Simulation summary

We ran transition-state theory on RPBE//r2SCAN+rVV10 on the etch step (*O)3Si(OH) + HF(g) + H2O(g) → (*O)2SiF(OH) + *OH + H2O(g) (HF breaking the Si-O back bond, with H2O as the proton's relay) on amorphous SiO2 with 1.4 free OH per nm² (at the Si that starts bonded to O at 1.62, O at 1.63, O at 1.65 and O at 1.66 Å, whose 1.66 Å bond breaks, 1.45 nm² cell) (remark: r2SCAN+rVV10 missed its lab check on barriers; one patch of a glass that a learned potential made; one site of one small amorphous model; the surface is metastable, as it has a lower form) and found that its log10 of the rate constant of crossing the barrier in s⁻¹ (from the adsorbed state, 25 °C) is -5.9, its log10 of the rate constant of crossing the barrier in s⁻¹ (from the adsorbed state, 250 °C) is 1.7 and its log10 of the rate constant of crossing the barrier in s⁻¹ (from the adsorbed state, 600 °C) is 5.7.
When TiCpCl3 adsorbed on Al-terminated γ-TiAl(110) precovered with 3.7 CH3CH(CH2)CH3 per nm² (1.37 nm² cell) is calculated with rev-vdW-DF2 (remark: this method missed its lab check on clean surfaces; the surface itself rearranges; may include a further rebuilding of the surface), the adsorption energy (negative if bound) is -0.52 eV.
We ran LDA on tetragonal HfO2 (P42/nmc) in which lanthanum takes 12.5% of the metal sites by successively filling neighboring metal planes normal to the polar phase's c axis and is compensated by vacancies at 3.12% of the oxygen positions (stress-free, Hf28La4O62 cell) (remark: the same calculation in r2SCAN+rVV10 missed its lab check; the polar phase is strongly distorted; the tetragonal cell is distorted, and is tetragonal only on average) and found that its energy relative to the polar Pca21 phase is -26.5 meV per formula unit.
We ran transition-state theory with Eckart tunneling on PW6B95-D3(BJ)//ωB97X-D3(BJ) on the gas-phase oxidative addition Cu(acac) + SiH2Cl2 → CuH(SiHCl2)(acac) (acac: acetylacetonate) (remark: the same calculation in ωB97M-V missed its lab check on rates; a lower saddle may exist; needs a change of spin, so may be far slower; may be far slower at low pressure; a path in another spin may be far faster) and found that its log10 of the rate constant in cm³ molecule⁻¹ s⁻¹ (100 °C, triplet path, high-pressure limit) is -43.1, its log10 of the rate constant in cm³ molecule⁻¹ s⁻¹ (200 °C, triplet path, high-pressure limit) is -37.1, its log10 of the rate constant in cm³ molecule⁻¹ s⁻¹ (300 °C, triplet path, high-pressure limit) is -33.2 and its log10 of the rate constant in cm³ molecule⁻¹ s⁻¹ (400 °C, triplet path, high-pressure limit) is -30.4.
When the gas-phase conversion of SiBr4 to SiHCl2SiBr3 via silylation by SiH2Cl2 with release of HBr is calculated with ωB97X-D3(BJ), the Si-Si distance (new bond in the first product) is 2.31 Å, the Si-Si Mayer bond order (new bond in the first product) is 0.90, the Hirshfeld charge on the Si at the reaction site in the first product is 0.18 e, the H-Br distance (new bond in the second product) is 1.42 Å and the H-Br Mayer bond order (new bond in the second product) is 0.99.
We ran TASK on r2SCAN geometries on Zn2SnO4 (P4122) doped with Ge on 3.12% of the Zn sites (7.7×10²⁰ cm⁻³) (periodic array of neutral dopants, site beside 6 O, at the undoped r2SCAN lattice, site symmetry 2, no spin-orbit coupling) (remark: the same calculation in HSE06 missed its lab check; another form is close in energy, and other methods may prefer it; the Fermi level is uncertain) and found that its Fermi level above the valence band edge is 4.009 eV and its rise of the absorption edge is 1.113 eV.
We ran r2SCAN on an In atom (with a share of the trapped electrons; neighbours O at 2.11, 2.13, 2.38 and 2.56 Å; nearest metal In at 2.81 Å; 1.45 Å from the defect) at an O vacancy with one H 2.2 Å away (charge -1; as H on metal; the missing O was bonded to 2 In and 1 Ga; the metals nearest to the vacant site are In at 1.4 Å, In at 1.9 Å, Ga at 2.9 Å, Zn at 3.0 Å and Ga at 3.1 Å) in amorphous InGaZnO4 of low density (5.53 g/cm³) (remark: such values missed their lab check, which had only other elements; a learned potential made the glass; it may ionize in a larger cell; metals trap two of the electrons, and in HSE06 such forms are almost never as stable as charge +1; the sign means little, as η is near 1) and found that its quadrupole coupling C_Q of ¹¹⁵In is 356 MHz and its field-gradient asymmetry η is 0.99.
When the etch step (*N)3Si(NH2) + HF(g) + NH3(g) → (*N)2SiF(NH2) + *NH + NH3(g) (HF breaking the Si-N back bond, with NH3 as the proton's relay) on amorphous Si3N4 with 4.3 NH2 and 4.3 NH per nm² (at the Si that starts bonded to N at 1.73, N at 1.73, N at 1.79 and N at 1.79 Å, whose 1.79 Å bond breaks, 1.16 nm² cell) is calculated with HSE06-D3(BJ)//r2SCAN+rVV10 (remark: not checked against measurements; one patch of a glass that a learned potential made; one site of one small amorphous model; the product has a lower form; the surface is metastable, as it has a lower form), the reaction energy (from the separated reactants to the separated products, at the best site found) is -1.98 eV.
When N2H4* → NH2NH* + H* on Cp-precovered Rh(211) (1.7 Cp/nm²) (1.78 nm² cell) is calculated with harmonic transition-state theory on r2SCAN+rVV10//rev-vdW-DF2 (remark: the same calculation in rev-vdW-DF2 missed its lab check on clean surfaces' barriers; the search may have missed a lower arrangement of the layer; the slab's lower magnetic state isn't used), the log10 of the forward rate constant in s⁻¹ (200 °C) is 8.0, the log10 of the forward rate constant in s⁻¹ (300 °C) is 8.9, the log10 of the forward rate constant in s⁻¹ (400 °C) is 9.5 and the log10 of the backward rate constant in s⁻¹ (300 °C, per site at unit coverages) is 2.6.
We ran HSE06 on Ga_Hf near the a-HfO2/a-InGaZnO4 interface (2.0 Å into the amorphous HfO2 from interface 2, at a site bonded to 6 O) (remark: one site in one model; involves a charge at which the stack's own anions bond to each other; not converged with the cell's size; this method missed its lab check) and found that its effective correlation energy U (charge 0) is -1.11 eV.
We ran r2SCAN with semicore states on an O atom (bonded to 1 In, 1 Ga and 1 Zn at 1.86 to 2.06 Å) in amorphous In-Ga-Zn oxide (In:Ga:Zn = 1:4:1) (defect-free, quenched sample 7) (remark: such values missed their lab check; a learned potential made the glass; the sign means little, as η is near 1) and found that its quadrupole coupling C_Q of ¹⁷O is 3.91 MHz.
When an In atom (bonded to 6 O at 2.11 to 2.39 Å) in a-In–Ga–Zn–O with cation ratio In:Ga:Zn = 2:3:1 (defect-free, quenched sample 8) is calculated with r2SCAN with semicore states (remark: such values missed their lab check, which had only other elements; a learned potential made the glass; the sign means little, as η is near 1), the quadrupole coupling C_Q of ¹¹⁵In is 158 MHz.
We ran HSE06 ΔSCF on r2SCAN geometries on an In atom (with a share of the trapped electrons; neighbours O at 2.09, 2.15, 2.16 and 2.45 Å; nearest metal Ga at 2.54 Å; 2.69 Å from the defect) at an O vacancy holding one H (charge -1; as H on metal; the missing O was bonded to 3 In and 1 Ga; nearest metals Ga at 1.8 Å, In at 2.2 Å, In at 2.4 Å, In at 2.7 Å and Ga at 2.8 Å) in amorphous In-Ga-O with In:Ga = 1:2 (remark: not checked against measurements; a learned potential made the glass; metals trap two of the electrons, and in HSE06 such forms are almost never as stable as charge +1; includes a lasting rearrangement of the glass; without the cell's charged background, about 0.2 eV higher per unit of positive charge) and found that its core-level In 3d binding-energy shift (relative to its element's mean in the defect-free film) is -0.76 eV.
We ran HSE06 on a pair made of magnesium at the silicon position and hydrogen in an interstitial position in 4H-silicon carbide (space group P6_3mc) (in its lowest form at each charge) (remark: not checked against measurements) and found that its transition level above valence band (0/-1) is 0.72 eV, its pressure coefficient of the transition level's height above the valence band (0/-1) is 1 meV/GPa and its pressure coefficient of the transition level's depth below the conduction band (0/-1) is 1 meV/GPa.
We ran rev-vdW-DF2 on Ir(C2H4)(acac)(a) → Ir(C2H4)(a) + acac(a) on iridium(100) (acac: acetylacetonate) (remark: this method missed its lab check; the saddle is mainly another motion than the bond's breaking) and found that its activation barrier from the adsorbed reactant is 0.25 eV.
When the loss of one O atom from adsorbed MoO2F2 to the Mo(110) surface, leaving MoOF2* and O*, at a CO precoverage of 10.7 per nm² (1.12 nm² cell) is calculated with harmonic transition-state theory on rev-vdW-DF2 (remark: this method missed its lab check on clean surfaces' barriers; the layer rearranges into a higher form than its reference, and a lower one may exist; any barrier to entering the layer is left out; may be too fast, as any rise to the separated fragments isn't counted), the log10 of the reaction probability per collision from the gas (300 °C, if the layer doesn't block it) is 0.0.
When an additional O atom in a-ZrB2 (mean over cells) is calculated with r2SCAN on a learned potential's geometries (remark: a learned potential made the glass; too high, as those sites weren't relaxed in DFT), the median energy of its other sites above the most stable is 2.82 eV.
When V_O with NH added, near the amorphous HfO2/amorphous In2O3 interface (5.4 Å into the amorphous HfO2 from interface 1) is calculated with TASK (remark: one site in one model; the passivant doesn't stay bonded at the defect; includes a wider rearrangement of the stack; an unsure charge correction; its depth differs with its charge; the same calculation in HSE06 missed its lab check), the transition level above valence band of amorphous In2O3 (+6/+4) is 0.54 eV, the transition level above valence band of amorphous In2O3 (+6/0) is 0.70 eV and the transition level above valence band of amorphous In2O3 (+4/0) is 0.79 eV.
We ran DD-r2SCAN on a vacancy of O next to interstitial H in monoclinic HfO2 (space group P21/c) (on the O site with 3 Hf neighbours at a mean 2.08 Å, net spin 1 μB at charge 0 and 0 μB at charge -1, in a metastable form at charge -1) (remark: one charge is never the lowest (negative U)) and found that its transition level above valence band (0/-1) is 5.73 eV and its transition level below conduction band (0/-1) is 0.85 eV.
We ran rev-vdW-DF2 with HSE06 band edges on interstitial Cu in cubic La2O3 (space group Ia-3) (with the pure elements as reservoirs) (remark: a lower state may be missing; not checked against measurements) and found that its formation energy with Fermi level in mid gap is 1.46 eV and its most stable charge with Fermi level in mid gap is 1 e.
When O trapped at a vacancy of Zr in ZrN (space group Fm-3m) (O next to 3 Zr and 4 N) is calculated with r2SCAN, the Bader charge of O is -1.14 e and the Bader volume of O is 10.2 Å³.
When a single Ti adatom on bare GaAs(110) is calculated with r2SCAN+rVV10 (remark: this method missed its lab check on metal adatoms; the adatom is metastable, as it's lower once it enters or rearranges the surface; it lies within the top layers, so is no ordinary adatom; functionals disagree on its spin), the adsorption energy from the free atom (negative if bound) is -3.694 eV.
We ran r2SCAN on an O atom (bonded to 1 In and 3 Zn; 2.74 Å from the defect) at an O vacancy holding two H (charge 0; as two H on metals; the missing O was bonded to 3 In and 1 Zn; nearest metals In at 2.0 Å, In at 2.1 Å, Zn at 2.5 Å, In at 2.6 Å and Zn at 3.2 Å) in amorphous In-Ga-Zn oxide (In:Ga:Zn = 2:1:3) (remark: such values missed their lab check; a learned potential made the glass) and found that its quadrupole coupling C_Q of ¹⁷O is -1.11 MHz and its field-gradient asymmetry η is 0.42.
When Zr(CH3C(CH2)CH3)I3 adsorbed on Al-terminated D023-ZrAl3(110) is calculated with rev-vdW-DF2, the net Bader charge on the adsorbate is -1.91 e, the work function change on adsorption (one adsorbate per 1.47 nm²) is 0.02 eV and the highest harmonic wavenumber of the adsorbate is 2982 cm-1.